Calculated properties

## non-crystalline Ga-Zn oxide of metal composition Ga:Zn = 5:1, Ga atom (bonded to 5 O; to 4 O without the defect; 3.58 Å from the defect) at an O vacancy (charge +2; the missing O was bonded to 3 Ga; nearest metals Ga at 2.0 Å, Ga at 2.1 Å, Ga at 2.7 Å, Ga at 2.9 Å and Ga at 3.3 Å)
r²SCAN results
remark: not checked against measurements; a learned potential made the glass; includes a lasting rearrangement of the glass; without the cell's charged background, about 0.2 eV higher per unit of positive charge; with the core hole its sign may differ
Ga 1s XPS binding energy shift (initial-state approximation) referenced to the mean of all Ga sites in the defect-free film: -0.12 eV
initial-state chemical shift of the Ga 1s XPS binding energy from the same atom's defect-free value: -0.30 eV

## single Zr adatom on the W(211) surface
GGA-PBEsol results
energy change upon incorporation by exchange with a surface atom: 0.356 eV

## β-gallia, V_O-Al_Ga, CN(Ga site) = 6 O at 2.00 Å on average, CN(O site) = 3 Ga at 1.87 Å on average, total moment 1 μ_B in the +1 charge state and 0 μ_B in the 0 charge state, using the metastable structure of the +1 charge state
r²SCAN results
remark: one charge is never the lowest (negative U); the pair isn't bound at some charges
configuration-coordinate difference ΔQ between the q = +1 and q = 0 equilibrium geometries: 3.25 amu^½ Å
maximum atomic displacement between charge states +1 and 0: 0.24 Å

## hexagonal gallium mononitride, V_Ga-Ca_Ga, total magnetic moment 1 μB for q = +1 and 0 μB for q = 0
DD-r2SCAN results
remark: the same atoms are lower as another defect
(+/0) defect level above the top of the valence band: 1.22 eV
(+/0) defect level below the bottom of the conduction band: 2.47 eV

## clean Ir(111), band of the C-C stretch of CH bonded to two C and Ir (mixed with the bend of CH bonded to two C and Ir; the highest in wavenumber of 3 such; one mode per cell) at the reacting site after the step RuCp2 → Ru(C5H5)* + C5H5*, cell area 1.0 nm²
r2SCAN+rVV10 results
remark: not checked against measurements; the product may have lower forms
per-cell infrared absorption intensity for light polarized normal to the surface: 0.4 km/mol

## rock-salt magnesium monoxide, Fe_Mg, charge -1, spin 3/2, about D2h symmetry, nucleus: O with 5 Mg at 2.01 to 2.09 Å and 1 Fe at 2.22 Å, 2.22 Å from the atom with the most spin, mean of 2 alike
r2SCAN on HSE06 geometries results
remark: in a test radical the isotropic part was over 25% off the all-electron value
¹⁷O hyperfine coupling (A_xx + A_yy + A_zz)/3: -11.5 MHz
anisotropic part b of the ¹⁷O hyperfine interaction (A∥ = a_iso + 2b): -1.48 MHz

## zinc-blende SiGe [F-43m], Au on Si's site, an ordered alloy, net spin 2 μB at charge +1 and 1 μB at charge 0
r²SCAN results
remark: the spin is unsure; a lower electronic state was found; such values missed their lab check
spectral width of the emission at T = 0 K (e⁻ capture, initial q = +1): 0.05 eV

## amorphous SiO2 with 2.1 OSiMe3 and 2.1 OH per nm², etch step (*O)3Si(OSi(CH3)3) + HF(g) + HF(g) → (*O)2SiF(OSi(CH3)3) + *OH + HF(g) (HF breaking the Si-O back bond, with a second HF as the proton's relay), at the Si that starts bonded to O at 1.60, O at 1.60, O at 1.66 and O at 1.66 Å, whose 1.66 Å bond breaks, 1.45 nm² cell
HSE06-D3(BJ)//r2SCAN+rVV10 with a ωB97M-V cluster correction results
remark: r2SCAN+rVV10 missed its lab check on barriers; one patch of a glass that a learned potential made; one site of one small amorphous model; the reference surface relaxed to a lower form
activation barrier relative to the adsorbed reactants: 1.02 eV
saddle-point energy relative to the separated-reactant asymptote: 0.13 eV
energy barrier for the back reaction from the adsorbed product complex: 1.43 eV

## AlH(CH₃)₂* → Al(CH₃)₂* + H* on Sc-precovered Al/Sc-terminated Al₃Sc(111) (10.3 Sc/nm²), surface cell area 1.16 nm²
r2SCAN+rVV10//rev-vdW-DF2 results
remark: the same calculation in rev-vdW-DF2 missed its lab check on clean surfaces' barriers; the program warned about an electronic state; it may split as it lands; may include the slab's own magnetism
activation energy (E_a) relative to the adsorbed reactant state: 0.25 eV

## layered Ruddlesden-Popper perovskite Ba₄Hf₃O₁₀, (001) film at +2% biaxial strain, space group Cmce, the ideal Ruddlesden-Popper cell's axes a ≤ b, single domain at 0 K and fixed strain
GGA-PBEsol results
remark: not checked against measurements; functionals give different space groups
Tr(ε_static)/3: 57.6
static dielectric constant ε_s normal to the film plane: 23.2
ε_a(0): 74.8
static permittivity ε_b: 74.8
static dielectric tensor component ε_cc: 23.2

## C_Si–F complex near the interface between SiO₂ and the polar faces of 4H-SiC, distance from interface 1 0.8 Å, within 4H-SiC, (0001) Si-face in contact with SiO₂
r²SCAN results
remark: one site in one model; not checked against measurements
ΔE_rxn of passivation by atom exchange with molecular F₂ (< 0 if exothermic, mid-gap Fermi level in 4H-SiC): -4.50 eV
passivation energy using HF, liberating 1/2 H₂, negative when exothermic, with E_F at gap centre of 4H-SiC: -1.68 eV

## H–Ge(100)(2×1) with one Ge–H bond per dimer atom, Zr atom (in C9H17N2Zr; bonded to 2 N and 5 C, and to Ge of the surface) of the adsorbed product of the step Ge-H* + ZrCp(NMe2)3 → Ge-Zr(C5H5)(NMe2)2* + HNMe2, adsorption density 0.78 nm⁻²
r2SCAN ΔSCF on r2SCAN+rVV10 geometries results
remark: not checked against measurements; the product may have lower forms; less sure for a transition metal in a compound
ΔE_B(Zr 3d5/2) referenced to Zr bonded to 3 N and 5 C in gas-phase CpZr(NMe2)3: -0.30 eV
initial-state part of the Zr 3d5/2 shift (relative to Zr bonded to 3 N and 5 C in gaseous ZrCp(NMe2)3): 1.26 eV
final-state (screening) part of the Zr 3d5/2 shift (relative to Zr bonded to 3 N and 5 C in gaseous ZrCp(NMe2)3): -1.56 eV